Calculated properties

Within optB86b-vdW, a 5-layer stack of MoS2 in AbA BcB CaC AcA CbC stacking (sites lettered from the bottom, anions in capitals) (remark: not checked against measurements) is found to have a vertical distance between the adjacent surface atomic planes of layers 1 and 2, counted from the bottom of 3.036 angstrom, a vertical distance between the adjacent surface atomic planes of layers 2 and 3, counted from the bottom of 3.035 angstrom, a vertical distance between the adjacent surface atomic planes of layers 3 and 4, counted from the bottom of 3.059 angstrom and a vertical distance between the adjacent surface atomic planes of layers 4 and 5, counted from the bottom of 3.038 angstrom.